Computed values

crystal & space group & system & functional & remark & result \\
\hline
Au3Ag4 & No. 12 & (001) surface, slab thickness = 12.5 Å & r2SCAN & - & work function 4.42 eV \\
ordered PdTe0.5Se1.5 & No. 7 & neutral Pd vacancy defect (Vac_{Pd}) (next to 4 Se and 2 Te), 24-atom supercell & PBEsol & - & average outward relaxation of the first-neighbor shell around the defect -0.027 angstrom; maximum displacement of a host atom from its unrelaxed position 0.117 angstrom \\
MgAlNO & No. 29 & Cu replacing Mg (Cu_{Mg}), 1 out of 8 & r²SCAN+rVV10 & doubtful & calculated largest spacing between adjacent energy levels near the Fermi level 2.580 eV \\
ordered In0.625Ga0.375Te & No. 139 & neutral In vacancy defect (Vac_{In}) (site 1 of 2), 32-atom supercell & MS-B86bl & - & D(E) averaged from about 0.4 eV below to about 0.4 eV above E_F 0.379 states/eV per atom \\
Ta2AgCuAl2 & No. 6 & Nb replacing Ta (Nb_{Ta}) (next to 2 Ag, 7 Al, 3 Cu and 4 Ta), 1 out of 12 & r2SCAN & - & ΔE_sub -0.19 eV \\
copper molybdate-III & - & H replacing O (H_{O}) (next to 1 Cu and 2 Mo), doped with 12.5% hydrogen & r²SCAN0 & not the ground state; doubtful & calculated largest spacing between adjacent energy levels near the Fermi level 2.503 eV; calculated energy of the lowest unoccupied state relative to the highest occupied state 2.503 eV \\
In7P6As & R3m & Ge substituting for In (site 2 of 7), 1 in 21 & PBEsol & doubtful & ΔE_sub 0.96 eV \\
La2PdIn2 & C2/m & (010) surface, 8.0 Å film & HSE06 & - & calculated band-gap energy 0.00 eV \\
HfW2TiO8 & No. 44 & - & BEEF-vdW & doubtful: it includes the strain energy of another functional's geometry & enthalpy of formation -2.48 eV per atom \\
Sc3Ru2NiSn3 & No. 189 & (10-10) surface, slab thickness = 12.8 Å & r2SCAN & - & ⟨d_NN⟩ 2.674 angstrom; film thickness measured between the outermost atomic centers 11.22 angstrom; minimum interatomic distance 2.609 angstrom \\
Cr3Ge & Pm-3n & Cd substituting for Ge, 1 in 8 & PBEsol+DMFT & - & maximum dynamically screened moment of a d shell in the paramagnetic state 0.207 μ_B; largest unscreened (instantaneous) d-shell local moment 1.996 μ_B \\
ordered CaGa0.5Al0.5 & No. 63 & Pb replacing Ga (Pb_{Ga}), 1 out of 8 & r2SCAN & - & cell length a 9.302 angstrom; lattice parameter b 7.690 angstrom; lattice parameter c 5.582 angstrom; average distance from the dopant site to its 2 nearest neighbors 2.913 angstrom; volumetric strain based on volume per atom 1.536 % \\
CoNiCu3Al5 & P4mm & neutral Al-on-Co antisite, 40-atom cell & r2SCAN & - & D(E) averaged from about 0.4 eV below to about 0.4 eV above E_F 0.208 states/eV per atom; spin polarization near E_F -5.96 %; M_tot per cell 1.514 μ_B; highest spin moment of any atom 0.866 μ_B \\
SrCF & No. 12 & (010) surface, slab thickness = 8.1 Å & r²SCAN+rVV10 & - & surface energy 0.81 J m⁻² \\
Co2ZnSn4 & R-3m & (10-11) surface, 10.8 Å film & BLYP & - & work function 3.86 eV \\
TaPd8 & No. 139 & - & r²SCAN+SOC & - & D(E) averaged from about 0.2 eV below to about 0.2 eV above E_F 0.689 states/eV per atom \\